At the r²SCAN+rVV10 level, gadolinium(II) iodide (space group P6₃/mmc, hexagonal) shows a volume of 36 Å³/atom. According to r2SCAN, LiMnRhGa (space group F-43m) has a largest atomic moment of 3.86 μB, a magnetisation of 0.00 T, a size of the spin polarisation at Fermi level of 0.0 % and a lead of parallel spins over the best other order of -151 meV per magnetic atom. According to r²SCAN+U+rVV10, RbNiWCl₆ (space group Pmc2₁, orthorhombic) has a formation energy of -1.3 eV/atom. At the r²SCAN+rVV10 level, KOsI6 (space group R-3) shows a magnetic moment of 0.0 μB/atom. At the PBEsol+DMFT at 600 K with a fixed double counting, paramagnetic level, Ti3Fe4Pd2Ga3 (space group P-3m1) (double counting: fixed, kelvin: 600) shows a paramagnet's gap by DMFT of 0.0 eV, a mass enhancement by DMFT of 1.7, an electronic heat capacity coefficient γ by DMFT, per formula unit of 35.3 mJ/(mol K²), a paramagnet's largest lasting local moment along one axis by DMFT of 0.6 μB and a largest instantaneous local moment along one axis by DMFT of 1.84 μB. According to r²SCAN+U, triclinic nickel(II) metavanadate has a magnetic moment of 0.0 μB/atom. According to r²SCAN+rVV10, 1T-vanadous chloride has a largest atomic moment of 2.42 μB, a magnetisation of 0.00 T and a lead of parallel spins over the best other order of -57.2 meV per magnetic atom. According to PBE, CsHg₂AlTe₄ (space group I4̄2d, tetragonal) has a density of 4.91 g/cm³, an energy above competing phases of 3 meV/atom and a cohesive energy of 2.25 eV/atom.